{"formula": "Li2CdSe2", "sg": "Pmn21", "xc": "r²SCAN+rVV10", "formation enthalpy [eV atom⁻¹]": -1.12}
{"formula": "EuHg4P12Te", "sg": "P-6", "xc": "r²SCAN+rVV10", "G [GPa]": 19, "Young's modulus (Y) [GPa]": 49}
{"formula": "Ca2La2NiO7", "sg": "C2", "xc": "r2SCAN", "average volume per atom [Å³ per atom]": 12.9}
{"formula": "NiCoRh4O8", "sg": "F-43m", "case": "(211) surface", "xc": "r2SCAN", "remark": "may be polar", "surface energy σ [J m-2]": 1.65}
{"formula": "TiRu7O16", "sg": "Immm", "xc": "r2SCAN", "bulk elastic modulus [GPa]": 261}
{"formula": "BaReO4", "sg": "Cmcm", "xc": "r2SCAN", "bulk elastic modulus [GPa]": 97}
{"formula": "zincblende cadmium(II) selenide", "sg": "F-43m", "xc": "the study of doping limits (r²SCAN+rVV10, against HSE06's band edges)", "p-type doping limit above the VBM [eV]": -0.19, "n-type dopability limit below the conduction-band minimum (CBM) [eV]": -0.88}
{"formula": "Y10Pt5Sb", "sg": "P4/nbm", "xc": "r2SCAN", "ρ_calc [g/cm3]": 8.26, "formation energy ΔE_cp relative to the most competing phases [meV atom⁻¹]": 34, "cohesive energy of the solid [eV atom⁻¹]": 5.57, "N(E_F) [per eV per atom]": 0.88}
{"formula": "indium oxide hydroxide (InO(OH))", "sg": "Pmn21", "case": "(0 1 0)-oriented surface", "xc": "r2SCAN", "IP [eV]": 5.52}
{"formula": "NiPt6Al(1 1 2)", "sg": "P4/mmm", "xc": "r2SCAN", "remark": "on (112), with the saddle 0.29 eV below the gas", "r2SCAN H2O(g) dissociative chemisorption barrier [eV]": 0.00}
{"formula": "ZrRhSi", "sg": "Pnma", "xc": "r2SCAN", "ρ_calc [g/cm3]": 7.69, "formation energy ΔE_cp relative to the most competing phases [meV atom⁻¹]": -81, "cohesive energy of the solid [eV atom⁻¹]": 6.41, "N(E_F) [per eV per atom]": 0.61}
{"formula": "Rb2CoTe3O12", "sg": "R-3m", "xc": "r²SCAN+U", "O2 release energy [eV per molecule]": 0.91, "weight fraction released as O2 in the first step [%]": 2.0}